According to r²SCAN+U+rVV10, the (01-1) surface of Cu7V6O19 [P-1] has an ionization energy of 6.48 eV. According to r2SCAN, the (31-42) facet of Sr6P3N [R-3, #148] has an ionization energy of 3.02 eV.